{"formula": "Pd5GaBi", "sg": "P4/mmm", "xc": "r²SCAN", "avg. Im ε_inter for λ from 800 to 2500 nm": 52}
{"formula": "Ca2AgZn3Sn4", "sg": "P-4m2", "xc": "r²SCAN", "calculated bandgap [eV]": 0.00}
{"formula": "La8Au2Si", "sg": "C2/m", "xc": "r²SCAN", "formation enthalpy [eV atom⁻¹]": -0.47}
{"formula": "Sr3Ag2Fe2O5S2", "sg": "I4/mmm", "xc": "r²SCAN", "in-plane (ab) electron effective mass [m₀]": 16}